Computed values

RPBE on rescaled r²SCAN geometries gives a free-standing 0.74 nm thick (100) film of RhAl [Pm-3m] (5 atomic layers, both faces Al-terminated, 300 K, current along [010]) (remark: not checked against measurements; functionals differ widely on its moments) a ballistic conductance per width (Fermi level shifted by -0.2 eV) of 5.70 G₀/nm, a ballistic conductance per width (Fermi level shifted by -0.1 eV) of 7.11 G₀/nm, a ballistic conductance per width (Fermi level shifted by +0.1 eV) of 8.05 G₀/nm and a ballistic conductance per width (Fermi level shifted by +0.2 eV) of 10.0 G₀/nm.

r²SCAN predicts that Al<sub>Si</sub>–Si<sub>N</sub> in beta-Si<sub>3</sub>N<sub>4</sub> (charge +2, on the N site with 3 Si at 1.73 Å) (remark: such values missed their lab check; the frozen core may make Si's shifts 10 to 20% too large) has an initial-state Si 2p binding-energy shift from the perfect crystal (one atom 1.4 Å from the defect's centre) of 0.89 eV, an initial-state Si 2p binding-energy shift from the perfect crystal (one atom 2.7 Å from the defect's centre) of 1.61 eV, an initial-state Si 2p binding-energy shift from the perfect crystal (one atom 2.9 Å from the defect's centre) of 1.69 eV, an initial-state Si 2p binding-energy shift from the perfect crystal (one atom 3.1 Å from the defect's centre, the lower in value of 2 sorts there) of 0.58 eV, an initial-state Si 2p binding-energy shift from the perfect crystal (one atom 3.1 Å from the defect's centre, the higher in value of 2 sorts there) of 0.68 eV and an initial-state Si 2p binding-energy shift from the perfect crystal (one atom 3.2 Å from the defect's centre, the lower in value of 2 sorts there) of 0.42 eV.

r²SCAN+rVV10 predicts that lone molybdenum atom on a free-standing one-layer 1T-ZrS<sub>2</sub> membrane with two S vacancies, one in each face and as near each other as possible (at the transition state for passing through) has a distance from the sheet's mid-plane of 0.00 Å, a Bader charge of Mo of -0.18 e, a shortest Mo-S distance of 2.48 Å, a shortest Mo-Zr distance of 2.49 Å and a deformation energy of the sheet of 1.39 eV.

PBEsol + defect scattering theory gives C<sub>i</sub> in TiSi<sub>2</sub> [Cmcm] (remark: not checked against measurements) a residual resistivity in the dilute limit (averaged over directions) of 22.1 μΩ cm per at.%.

r²SCAN+rVV10 gives the band of the O-H stretch of OH bonded to two Hf (the higher in wavenumber of 2 such; one mode per cell) at the reacting site after the step O-HfCl3* + H2O → O-HfCl2(OH)* + HCl (earlier: HfCl4 binds at O-H and loses Cl as HCl) on hydroxylated monoclinic HfO2(-111), with 2.3 terminal OH and 2.3 bridging OH per nm² (1.3 nm² cell) (remark: not checked against measurements; the product may have lower forms) an infrared intensity (per cell, field normal to the surface) of 1.4 km/mol.

PBEsol on r²SCAN+rVV10 geometries gives Ti- and O-deficient CaTiO<sub>3</sub> perovskite (1 V_Ti and 2 V_O in 8 formula units) (lowest arrangement found, stress-free, space group P1, pseudocubic axes a ≤ b ≤ c) (remark: not checked against measurements) a mean Born effective charge of O along a of -2.74 e, a mean Born effective charge of O along b of -2.77 e and a mean Born effective charge of O along c of -2.78 e.

r²SCAN+rVV10 predicts that atomic F adsorbed on Si0.5Ge0.5(100), with OH on each dimer's Si and H on its Ge, on alternate sides of the row (coverage 0.82 per nm²) (remark: one random arrangement of the alloy; a bond of the surface opens) has a net Bader charge on the adsorbate of -0.89 e, a vacuum level shift on adsorption of 0.35 eV and a magnitude of the adsorbate's Hirshfeld spin moment of 0.00 μB.

RPBE on r²SCAN+rVV10 geometries gives a shorted capacitor of wurtzite AlN (0001) between Pd(111) electrodes (8 cation planes thick, fcc Pd strained to fit the film, abrupt single-domain model) (remark: not checked against measurements) an out-of-plane electric field in the film (negative if it opposes the polarization) of -2.1 MV/cm.

r²SCAN gives an O atom (neighbours Ga at 1.85 Å (which has 4 O), In at 2.11 Å (4 O), In at 2.12 Å (5 O); 3.86 Å from the defect) at an O vacancy holding one H (charge +1; as H on metal; the missing O was bonded to 2 In and 1 Ga; nearest metals In at 2.0 Å, In at 2.2 Å, Ga at 2.9 Å, Ga at 3.1 Å and Zn at 3.2 Å) in amorphous InGaZnO4 of low density (5.53 g/cm³) (remark: not checked against measurements; a learned potential made the glass; without the cell's charged background, about 0.2 eV higher per unit of positive charge; with the core hole its sign may differ) an initial-state O 1s binding-energy shift (relative to its element's mean in the defect-free film) of 0.12 eV and an initial-state O 1s binding-energy shift (relative to the same atom without the defect) of -0.50 eV.

DD-PBE0 on HSE06 geometries predicts that C<sub>Si</sub>–Ge<sub>Si</sub> in low quartz (SiO<sub>2</sub>) (charge +1, spin 1/2, about C1 symmetry) has a net spin on all the C atoms of 0.00 electrons, a net spin on all the Ge atoms of 0.00 electrons, a net spin on all the O atoms of 1.00 electrons and a net spin on all the Si atoms of 0.00 electrons.

r²SCAN+rVV10 gives a surface Ni atom (bonded to 6 Al and 4 Ni, and to O of the adsorbate; 0.2 Å below the adsorbate-free surface's top heavy atom) beside reacted Cr(CO)6 (split into C5CrO5 (on Al and Ni) and CO (on Ni)) on bare NiAl(110) surface (coverage 1.08 per nm²) (remark: other products may be lower) a shortest bond length Ni-Al of 2.37 Å, a longest bond length Ni-Al of 2.62 Å, a shortest bond length Ni-Ni of 2.70 Å, a longest bond length Ni-Ni of 2.98 Å and a bond length Ni-O (to the adsorbate) of 2.04 Å.

DD-PBE0 on r²SCAN geometries gives a single interstitial Cu atom in a-La<sub>2</sub>Hf<sub>2</sub>O<sub>7</sub> (charge 0, mean over cells) (remark: not checked against measurements; a learned potential made the glass; charge or spin leaves the guest in some cells) a barrier to migrate 10 Å from its lowest site of 1.55 eV.

r²SCAN with HSE06 band edges predicts that Au<sub>Mg</sub> in rocksalt MgO (remark: spin-orbit coupling matters here, and is left out; less sure for a partly filled d or f shell; an unsure finite-size correction; the host's gap may be too narrow; this method missed its lab check) has a transition level above valence band (+3/+2) of 0.83 eV and a transition level below conduction band (+3/+2) of 5.71 eV.

optB88-vdW on rev-vdW-DF2 geometries predicts that an ordered monolayer of the carboxylic acid C13H26O2 (R-COOH → RCOO* + H*, R = dodecyl, H* on a surface anion) on bare Cu<sub>2</sub>O(111) surface (3.23 molecules per nm², 1 per cell) (remark: this kind of calculation missed its lab check; such changes were mostly too negative; a non-stoichiometric surface may be more stable; protons moved, so the layer isn't quite the equation's product; includes a rearrangement of the surface) has a change in work function on coating (the step in the vacuum level, with no band bending) of -1.14 eV.

harmonic transition-state theory on rev-vdW-DF2 gives the reaction Ti(CH3CH(CH3)O)3(NH)* → Ti(CH3CH(CH3)O)3* + NH* on N/Ti-terminated TiN(100) (remark: this method missed its lab check on barriers) a log10 of the forward rate constant in s⁻¹ (200 °C) of -10.7, a log10 of the forward rate constant in s⁻¹ (300 °C) of -6.5, a log10 of the forward rate constant in s⁻¹ (400 °C) of -3.5 and a log10 of the backward rate constant in s⁻¹ (300 °C, per site at unit coverages) of 7.7.

r²SCAN predicts that a Ga atom (bonded to 4 O; 2.40 Å from the defect) at an O vacancy holding two H (charge +2; as one H on metal and a hydroxyl; the missing O was bonded to 2 Ga and 1 Zn; nearest metals Ga at 1.8 Å, Ga at 1.9 Å, Zn at 2.1 Å, Ga at 2.5 Å and Ga at 3.7 Å) in amorphous phase of In-Ga-Zn-O with 2:1:1 cation stoichiometry (remark: not checked against measurements; a learned potential made the glass; without the cell's charged background, about 0.2 eV higher per unit of positive charge; with the core hole its sign may differ) has an initial-state Ga 1s binding-energy shift (relative to its element's mean in the defect-free film) of 0.47 eV and an initial-state Ga 1s binding-energy shift (relative to the same atom without the defect) of 0.44 eV.

harmonic transition-state theory on RPBE//rev-vdW-DF2 gives the reaction AlH(CH<sub>3</sub>)<sub>2</sub>* + ScCl<sub>3</sub>* → AlH(CH<sub>3</sub>)<sub>2</sub>Cl* + ScCl<sub>2</sub>* on the Al/Sc-terminated Al<sub>3</sub>Sc(111) surface (remark: the saddle has no imaginary mode on a rigid slab) a log10 of the forward rate constant in s⁻¹ (200 °C, per site at unit coverages) of 1.4, a log10 of the forward rate constant in s⁻¹ (300 °C, per site at unit coverages) of 3.5, a log10 of the forward rate constant in s⁻¹ (400 °C, per site at unit coverages) of 5.0 and a log10 of the backward rate constant in s⁻¹ (300 °C, per site at unit coverages) of 9.4.

a collision-limit estimate on ωB97M-V//PBE0-D3(BJ) gives the gas-phase reaction Ta(SiH3)Cl4 → Ta(SiH3)Cl3 + Cl (remark: not checked against measurements) a log10 of an upper bound on the high-pressure rate constant in s⁻¹ (200 °C) of -23.6, a log10 of an upper bound on the high-pressure rate constant in s⁻¹ (300 °C) of -16.6 and a log10 of an upper bound on the high-pressure rate constant in s⁻¹ (400 °C) of -11.6.

HSE06 gives V<sub>In</sub> in bixbyite In<sub>2</sub>O<sub>3</sub> (charge +1, spin 1, on the In site with 6 O at a mean 2.19 Å, about C1 symmetry, nucleus: O with 3 In at 2.17 to 2.29 Å, with the most spin) (remark: a lower, rearranged state exists; the state is in doubt) a principal ¹⁷O hyperfine value (smallest in size) of 41.1 MHz, a principal ¹⁷O hyperfine value (middle in size) of 41.5 MHz, a principal ¹⁷O hyperfine value (largest in size) of -155 MHz and a core-polarization part of the isotropic ¹⁷O hyperfine coupling of 56.2 MHz.

r²SCAN+rVV10 predicts that one Kr atom in amorphous Al<sub>2</sub>O<sub>3</sub> network (at one cell's bottleneck, in a ring of 5 Al and 5 O atoms, centred 1.26 Å from the nearest atom of the undisturbed glass, closest contact Kr to O 2.41 Å, at the transition state) (remark: a learned potential made the glass; bonds of the glass change) has a harmonic wavenumber of the guest with the glass held still (highest mode) of 260 cm-1 and a harmonic wavenumber of the guest with the glass held still (2nd highest mode) of 190 cm-1.

PBEsol gives wurtzite ZnO with Y on 8.33% of the cation sites and compensating vacancies on 4.17% of the cation sites (stress-free, one quasi-random Zn42Y4O48 cell) (remark: not checked against measurements) a longitudinal sound speed along c at open circuit of 5.84 km/s.

B3LYP-D4/C-PCM predicts that the second transition state of F⁻ attack on the SiGe model cluster Ge(SiH<sub>3</sub>)(OH)<sub>2</sub>-SiH<sub>3</sub> in aqueous solution (Ge–Si cleavage pathway) (1 further explicit water, etchant at 1 mol/L, associative path; at this point: Ge-Si breaks) has a Ge-Si distance (bond to the leaving group) of 3.361 Å and a magnitude of the imaginary frequency of 44 cm-1.

ωB97M-V//ωB97X-D3(BJ) predicts that the gas-phase dissociative ionization e⁻ + MeOCH2CH2OMe → CH3OCH2CH2O⁺ (as loosely held pieces) + CH3 + 2 e⁻ (parent molecule: 1,2-dimethoxyethane) has a thermochemical threshold energy at 0 K of 9.15 eV.

HSE06 on r²SCAN geometries gives an O atom (bonded to 2 In and 1 Ga; 2.81 Å from the defect) at interstitial H (charge -1; as H on metal; nearest metals Ga at 1.6 Å, In at 1.8 Å, Ga at 3.3 Å, In at 3.3 Å and In at 3.5 Å) in amorphous In-Ga oxide (In:Ga = 1:1) (remark: such values missed their lab check; a learned potential made the glass; usually not the lowest form at this charge; includes a lasting rearrangement of the glass) a quadrupole coupling C_Q of ¹⁷O of 4.84 MHz.

RPBE ΔSCF on r²SCAN+rVV10 geometries predicts that a surface Rh atom (bonded to H and 9 Rh; 0.1 Å above the adsorbate-free surface's top heavy atom) beside intact adsorbed SiMe4 on adsorbate-free Rh (111) facet (coverage 1.01 per nm²) (remark: its lab check passed, but had no case like this) has a core-level Rh 3d5/2 binding energy (from the Fermi level, calibrated to one measured line) of 306.83 eV and a core-level Rh 3d5/2 binding-energy shift (relative to the substrate's own line) of -0.39 eV.

DD-r²SCAN predicts that Au<sub>i</sub> in 4H-SiC (net spin 1 μB at charge +2 and 0 μB at charge +1, in a metastable form at charge +1) (remark: from an extrapolated curve; such barriers missed their lab check, and real ones can be far lower) has a classical capture barrier from the configuration-coordinate curves (hole capture at charge +1) of 0.08 eV.

r²SCAN+rVV10 predicts that the reaction Zr* + 4 F* + Zn(C2H5)2(g) → Zr vacancy + ZrF3(C2H5)(g) + ZnF(C2H5)(g) at a top Zr atom (originally bonded to already come out onto the surface, 6.4 Å from its site, and has 6 F) on fluorinated m-ZrO<sub>2</sub>(-111), F areal density 18.0 × 10¹⁴ cm⁻² (in a rebuilt form of the surface, 1.33 nm² cell) (remark: this method missed its lab check on which materials etch; the surface has many rebuilt forms, and lower ones may exist; the surface is metastable, as it has a lower form) has an overall reaction energy per atom removed of 3.65 eV.

transition-state theory on r²SCAN+rVV10 gives the reaction CoCp(CO)2 → Co(C5H5)(CO)* + CO* (CoCp(CO)2 = dicarbonyl(cyclopentadienyl)cobalt) on bare (110) face of tungsten (1.13 nm² cell, gas at 10 Pa) (remark: this method missed its lab check on sticking probabilities; an upper limit; no saddle was found; the adsorbed molecule has a nearly broken bond) a log10 of the net rate per site in s⁻¹, ignoring competing reactions (150 °C) of 4.3, a log10 of the net rate per site in s⁻¹, ignoring competing reactions (250 °C) of 4.2, a log10 of the net rate per site in s⁻¹, ignoring competing reactions (350 °C) of 4.2 and a log10 of the net rate per site in s⁻¹, ignoring competing reactions (450 °C) of 4.2.

CCSD(T)//ωB97X-D3(BJ) predicts that the vapor-phase elimination of atomic Cl from TiCl<sub>3</sub> to give TiCl<sub>2</sub> (remark: not checked against measurements) has a bond dissociation energy at 0 K of 4.56 eV.

rev-vdW-DF2 predicts that the C<sub>2</sub>H<sub>5</sub>* fragmentation step giving CH<sub>3</sub>* + CH<sub>2</sub>* on an Ir(211) slab has a C-C distance in the transition state (breaking bond) of 1.92 Å, a magnitude of the transition state's imaginary frequency (rigid slab) of 559 cm-1, a net Bader charge on the adsorbate in the transition state of -0.13 e and a zero-point correction to the forward barrier of -0.06 eV.

r²SCAN+rVV10 predicts that the reaction Al-O + HF → Al-F + H-O of one molecule with one Al-O bond in amorphous HfAl<sub>2</sub>O<sub>5</sub> network (at one 1.84 Å bond picked as typical, with the attacked Al bonded to 6 O, and the leaving O to 3 Al at angles of 98° and 105° to the bond) (remark: this method missed its lab check on reaction energies; a learned potential made the glass; other bonds change too; the search is unsure in glasses with a metal; the molecule splits at another bond first; the attacked bond doesn't fully break) has a free energy of reaction (each gas at 1 bar, 25 °C) of 0.23 eV, a free energy of reaction (each gas at 1 bar, 400 °C) of 0.83 eV and a free energy of reaction (each gas at 1 bar, 900 °C) of 1.61 eV.

HSE06 predicts that a-In-Ga-O with an In:Ga atomic ratio of 1:2 (remark: a learned potential made the glass; not checked against measurements) has a mean electron effective mass of 0.270 m_e.